1. monoclinic Na6TeO6 (P21/c, No. 14): r2SCAN high-frequency dielectric constant ε_∞ (r2SCAN) 2.83
2. Sr2Al2SiO7 (P21): DD-RSH-CAM with spin-orbit coupling theoretical band gap 8.2 eV; vs experimental value: Sr2Al2SiO7 (tetragonal, P-421m): optical gap 5.72 eV (powder, host absorption edge, undoped, diffuse reflectance)